Crystal; Space group; Case; Functional; Remark; Result
SiH2I2(ads) → SiHI2(ads) + H(ads) on the Mo(110) surface; -; -; optB88-vdW//rev-vdW-DF2; "the same calculation in rev-vdW-DF2 missed its lab check; it probably has a faster way to split; only an estimate, as no saddle converged; a reactant or product has no intact minimum"; transition-state energy referenced to the vapor-phase reactant -0.87 eV
adsorbed Co cluster of size n = 5 on Ru(0001); -; lowest-energy flat-lying configuration; r2SCAN+rVV10; -; "shortest Co-Co distance in the cluster 2.51 Å; distance to the nearest surface Ru atom 2.42 Å; cluster net charge from Bader analysis 0.67 e; net spin magnetization of the cluster by Hirshfeld partitioning 10.6 Bohr magnetons; cluster/support interaction energy with the isolated cluster kept at its adsorbed geometry (positive for attraction) 12.93 eV"
pseudomorphic Nb overlayer on Rh(111); -; -; rev-vdW-DF2; "the same calculation in r2SCAN+rVV10 missed its lab check on wetting; the program warned about an electronic state"; mean adatom binding energy in the first ML, gas-phase atom reference (positive = bound) 7.27 eV
EtSH adsorbed on aminated monoclinic HfO2(001), with 3.8 bridging NH2 and 3.8 bridging OH per nm²; -; adsorbed as the whole molecule, 0.95 per square nanometre; RPA+rSE@PBEsol//r2SCAN+rVV10; "not checked against measurements; the surface is metastable, as it has a lower form"; adsorption energy (negative if bound) -0.72 eV
W(110)/m-HfO2(010)/W(110) MIM structure with 5.6 added oxygen atoms per nm²; -; "W atom (bonded to 1 N at 1.97 Å, 1 O at 2.09 Å and 8 W at 2.75 to 3.29 Å; bonded to the added N; in the electrode's outer plane) at interstitial N (1.7 Å into the monoclinic HfO2(010) from the electrode's outer plane) in a stack"; r2SCAN; "one small model of the interface; atoms move off their sites"; ground-state Bader charge of W 0.72 e
silver (100) surface, bare before adsorption, with 3.0 × 10¹⁴ Br atoms/cm² adsorbed; -; cell area 1.33 nm²; r2SCAN+rVV10; this method missed its lab check on level shifts; "work function 5.02 eV; work function change relative to the unmodified surface 0.75 eV"
bare NiSi(010), in the setting Pnma, whose b is the shortest axis; -; "C atom (in C2F3O; bonded to 3 F and C) of reacted CF3COOH (split into OH (on Si) and C2F3O (on Ni and Si)), coverage 0.89 per nm²"; PBEsol ΔSCF on r2SCAN+rVV10 geometries; "its lab check passed, but had no case like this; the thin slab distorts; the surface is metastable, as it has a lower form; other products may be lower"; C 1s core-level binding energy relative to EF (calibrated against one experimental peak) 290.77 eV
alpha-TeO2; P41212; B on Te's site; r2SCAN; this charge state isn't settled; "net atomic charge of B from Bader analysis, defect charge state +1 2.42 e; net atomic charge of B from Bader analysis, defect charge state -1 2.43 e; net atomic charge of B from Bader analysis, defect charge state -3 2.42 e"
amorphous multicomponent oxide with In, Ga and Zn cations in a mole ratio of 2:1:3; -; O atom (neighbours Ga at 1.85 Å (which has 4 O), Ga at 1.86 Å (5 O), Zn at 1.91 Å (4 O)), quenched structure 1, no defects; LAK ΔSCF on r2SCAN geometries; "not checked against measurements; a learned potential made the glass"; O 1s core-level binding energy shift relative to the O average in the defect-free film 0.54 eV
dried amorphous SiO2 surface with strained, exposed Si and a free OH density of 1.4 nm⁻²; -; "surface O atom (bonded to Si, and to Si of the adsorbate; 0.8 Å below the adsorbate-free surface's top heavy atom) beside reacted Si2Cl6 (split into Cl5Si2 (on O) and Cl (on Si)), surface coverage 0.69 nm⁻²"; r2SCAN+rVV10; "one small patch, and a learned potential made the glass; the surface is metastable, as it has a lower form; other products may be lower"; "bond length d(O-Si) 1.63 Å; O(surface)-Si(adsorbate) bond distance 1.61 Å"
arsenic–osmium neutral-atom pair in isolation; -; lowest electronic state obtained, classical binary collision, repulsive part of the potential only, energy in the centre-of-mass frame; scalar-relativistic ωB97M-V; not checked against measurements; "σMT(E = 100 eV) 4.68 Å²; σMT(E = 300 eV) 3.05 Å²; σMT(E = 1000 eV) 1.73 Å²; σMT(E = 3000 eV) 0.967 Å²"
gas-phase reaction VH4 + H2O → VH3(OH) + H2; -; -; ωB97M(2)//PBE0-D3(BJ); not checked against measurements; reaction enthalpy change, ΔH_rxn (298 K) -188.0 kJ mol⁻¹
gaseous Mo(CNMe); -; name: (methyl isocyanide)molybdenum; r2SCAN-D4//ωB97X-D3(BJ); a ground state's spin is unsure; relative electronic energy of the septet state (quintet = 0) 0.38 eV
amorphous In-Zn oxide (In:Zn = 1:5); -; "Zn atom (bonded to 4 O; 3.83 Å from the defect) at an O vacancy (charge +2; the missing O was bonded to 4 Zn; nearest metals Zn at 1.9 Å, Zn at 2.0 Å, Zn at 2.1 Å, Zn at 2.5 Å and Zn at 2.9 Å)"; HSE06 on r2SCAN geometries; "such values missed their lab check; a learned potential made the glass"; nuclear quadrupole coupling constant C_Q of ⁶⁷Zn -18.3 MHz
the gas-phase abstraction SiH4 + O → SiH3 + OH; -; -; ωB97X-D3(BJ); -; "ΔrS(298 K, 1 bar) 35.0 J/(mol K); change in zero-point energy on reaction -4.3 kJ mol⁻¹"
amorphous In-Ga-Zn oxide (In:Ga:Zn = 4:2:3); -; "O atom (bonded to 3 In and 1 Zn; 3.40 Å from the defect) at interstitial H (charge -1; as a hydroxyl; nearest metals Zn at 2.4 Å, In at 2.6 Å, In at 2.6 Å, In at 3.0 Å and In at 3.0 Å)"; r2SCAN; "not checked against measurements; a learned potential made the glass; it may ionize in a larger cell; metals trap two of the electrons, and in HSE06 such forms are almost never as stable as charge +1; includes a lasting rearrangement of the glass; without the cell's charged background, about 0.2 eV higher per unit of positive charge; with the core hole its sign may differ"; "O 1s binding energy shift in the initial-state approximation, relative to the O mean in the pristine film 0.01 eV; initial-state O 1s core-level binding energy shift relative to the same atom in the defect-free structure 0.28 eV"
Si2N2O; Cmc21; P on Si's site, charge -1; r2SCAN; -; "Bader charge of one O atom 4.4 Å from the defect center -1.65 e; Bader charge of one N atom 5.0 Å from the defect center -2.31 e; Bader charge of one N atom 5.1 Å from the defect center -2.31 e"
MgO; Fm-3m; N on O's site next to a vacancy of O, charge +1, atom: Mg with 4 O at 1.98 to 2.13 Å and 1 N at 2.03 Å, 2.0 Å from the defect; r2SCAN; -; "ground-state Bader charge of Mg 1.63 e; Mg Bader charge variation ΔQ with respect to the perfect lattice -0.04 e"
a-Al2O3; -; one He atom; r2SCAN on r2SCAN+rVV10 geometries; "not checked against measurements; a learned potential made the glass"; median over 5 cells of the minimum solution energy (relative to the free gas, negative if bound) 0.17 eV
cubic In2O3; -; substitutional copper impurity at the indium site, charge 0, spin 1, on the In site with 6 O at a mean 2.18 Å, about S6 symmetry, nucleus: In with 6 O at 2.14 to 2.23 Å, 6.36 Å from the atom with the most spin, mean of 6 alike; DD-PBE0 on HSE06 geometries; the sign means little, as η is near 1; quadrupolar coupling constant CQ of ¹¹⁵In 103 MHz
amorphous In-Zn oxide (In:Zn = 1:3); -; "Zn atom (bonded to 4 O; 3.43 Å from the defect) at an O vacancy holding two H (charge 0; as two H on metals; the missing O was bonded to 3 In and 1 Zn; nearest metals In at 2.1 Å, Zn at 2.1 Å, In at 2.2 Å, In at 2.6 Å and Zn at 2.9 Å)"; LAK on r2SCAN geometries; "such values missed their lab check; a learned potential made the glass"; nuclear quadrupole coupling constant C_Q of ⁶⁷Zn 7.9 MHz
transition state of the gas-phase reaction Ru(C2H5)Cp(CO)2 + Si(NH2)4 → Ru(NHSi(NH2)3)Cp(CO)2 + C2H6; -; "singlet path; second reactant: a molecular model of an amino group; surface modeled: silicon nitride"; ωB97X-D3(BJ); another of the model's groups binds in the highest saddle, which may lie too low; "H···C separation in the nascent bond 1.40 Å; forming-bond H-C Mayer BO 0.46"
surface step HCOOH* + Cl* → HCOO* + HCl* on an Rh(111) slab carrying 6.0 preadsorbed Cl atoms per nm²; -; A = 1.01 nm²; rev-vdW-DF2; not checked against measurements; surface reaction energy ΔE, each adsorbate in its own cell 0.42 eV
clean (110) surface of tungsten; -; "H2 adsorbed on a full inhibitor layer of trimethoxy(propyl)silane (bound by Si(nPr)(OMe)3 → SiC5H13O2* + CH2O* + ½ H2; 2.0 per nm²), supercell area of 1.48 nm²"; r2SCAN+rVV10; "this method missed its lab check on layers' densities and losses; the reference surface relaxed to a lower form"; molecular ΔE_ads (negative for binding) -0.05 eV
CoSi2; Fm-3m; Ti migration by the interstitial mechanism; RPBE on r2SCAN geometries; not checked against measurements; "3D migration barrier 2.94 eV; formation energy of the highest transition state for Ti migration, referenced to bulk Ti 1.89 eV"
3C-SiC; F-43m; interstitial F, charge +1, no free-carrier scattering, 1e20 defects/cm³; HSE06 (partly with r2SCAN force constants) + T-matrix and Boltzmann transport; "the same calculation in r2SCAN missed its lab check on dopants that give free carriers; the defect's scattering is probably a little low; may not be converged in the phonon mesh; from a small supercell, whose images affect the defect strongly; rough, as an atom is too loosely held to be harmonic"; "200 K lattice thermal conductivity 470 W/m·K; 400 K lattice thermal conductivity 238 W/m·K; 600 K lattice thermal conductivity 162 W/m·K"
Ag3Sn; Pmmn; slip by [001] on (010), between atomic planes 2.40 Å apart, axes b < c < a; PBEsol on r2SCAN geometries; not checked against measurements; γ_usf with in-plane atomic positions held fixed and relaxation along the plane normal 572 mJ/m²
V on Mo (substitutional) in a freestanding 2H-MoTe2 monolayer; -; -; r2SCAN+rVV10; "a lower bound, as the guest's own compounds aren't counted; not checked against measurements"; "formation energy of the neutral defect under Mo-rich conditions, with μ_V referenced to bcc V 0.06 eV; formation energy of the neutral defect under Te-rich conditions, with μ_V referenced to bcc V -0.60 eV"
Ge(001)-(2×1), bare except at the reaction site; -; "reaction BH2* → BH* + H* (decomposition of an adsorbed fragment; the group's H moves to a surface Ge atom that is three or more bonds from its site, and its B atom bonds to a surface Ge atom that is two bonds from its site) at the two atoms of one dimer (Ge-BH2 and Ge-H), surface supercell of 2.56 nm²"; RPBE//r2SCAN+rVV10; "not checked against measurements; the surface rearranged as it relaxed"; E_rxn to the product, at the best site located 0.21 eV
iron–gallium neutral-atom pair in isolation; -; lowest electronic state found, unrestricted calculation; scalar-relativistic r2SCAN; -; "expectation value of the S² operator with the atoms 0.6 Å apart 0.76; expectation value of the S² operator with the atoms 0.7 Å apart 0.76; expectation value of the S² operator with the atoms 0.8 Å apart 0.77; expectation value of the S² operator with the atoms 0.9 Å apart 0.81; expectation value of the S² operator with the atoms 1 Å apart 0.77; expectation value of the S² operator with the atoms 1.1 Å apart 0.76"
polar Pca2₁ ZrO2 containing Zn on 6.25% of cation sites together with compensating O-site vacancies on 3.12% of O sites; -; no applied stress, one quasirandom Zr30Zn2O62 supercell, single-domain homogeneous reversal, Pbcm-mediated, O crossing from one side of the cation planes to the other; LDA; "the same calculation in r2SCAN+rVV10 missed its lab check; includes an atom's hop to another site; real films switch at far lower fields"; "forward-switching intrinsic Ec, from the steepest gradient of the energy–polarization path 20.0 MV/cm; intrinsic coercive field for backward switching, from the steepest slope of the energy path 11.6 MV/cm"
β-Ga2O3; C2/m, monoclinic; substitutional titanium impurity at the gallium site, most favourable atomic arrangement for each defect charge; DD-r2SCAN; "the supercell may bias an open shell's anisotropy; not checked against measurements"; "minimum principal component of the elastic dipole tensor for q = 0 (positive = expansive) 3.8 eV; middle principal value of the elastic dipole tensor Pij at q = 0 (positive = expands the crystal) 4.3 eV; largest principal value of the elastic dipole tensor in charge state 0 (positive for lattice expansion) 6.2 eV"